AM05+U gives CsRbLi2Zn2O4 [C222, orthorhombic] an electron effective mass m* of 0.33 mₑ. r²SCAN+D3(BJ) gives In2Se5S [P1, triclinic] an electron effective mass m* of 0.32 mₑ.